Computed values

With r2SCAN+rVV10, we obtain for a 2-atom Co cluster on Cu(111) (lowest flat-lying form) a shortest Co-Co distance within the cluster of 2.37 Å, a shortest distance to a surface Cu atom of 2.37 Å, a net Bader charge on the cluster of 0.30 e, a net Hirshfeld spin moment on the cluster of 4.2 μB and an adhesion energy against the free cluster frozen in this shape (positive if bound) of 4.75 eV.

With r2SCAN+rVV10, we obtain for cluster of 4 Co atoms on Mo(110) (lowest-energy 2D structure, lying flat) a shortest Co-Co distance within the cluster of 2.48 Å, a shortest distance to a surface Mo atom of 2.41 Å, a net Bader charge on the cluster of -0.79 e, a net Hirshfeld spin moment on the cluster of 7.8 μB and an adhesion energy against the free cluster frozen in this shape (positive if bound) of 11.69 eV.

With r2SCAN+rVV10, we obtain for a 2-atom Co cluster on Si(100)-(2×1), with one NH2 and one H on each dimer, and every NH2 on the same side of the row (lowest form found, including any reaction with the surface) (remark: an atom lies within the surface; it reacts with the surface, and a lower structure may well be missing) a shortest Co-Co distance within the cluster of 2.63 Å, a shortest distance to a surface N atom of 2.04 Å, a net Bader charge on the cluster of -0.46 e, a net Hirshfeld spin moment on the cluster of 1.8 μB and an adhesion energy against the free cluster frozen in this shape (positive if bound) of 5.80 eV.

Calculations on cluster of 3 Co atoms on Al(111) (lowest-energy 2D structure, lying flat) with r2SCAN+rVV10 yield a shortest Co-Co distance within the cluster of 2.31 Å, a shortest distance to a surface Al atom of 2.36 Å, a net Hirshfeld spin moment on the cluster of 4.8 μB and an adhesion energy against the free cluster frozen in this shape (positive if bound) of 6.86 eV.

Calculations on cluster of 6 Co atoms on Ag(111) (lowest-energy 2D structure, lying flat) with r2SCAN+rVV10 yield a shortest Co-Co distance within the cluster of 2.34 Å, a shortest distance to a surface Ag atom of 2.58 Å, a net Bader charge on the cluster of 0.64 e, a net Hirshfeld spin moment on the cluster of 12.3 μB and an adhesion energy against the free cluster frozen in this shape (positive if bound) of 7.87 eV.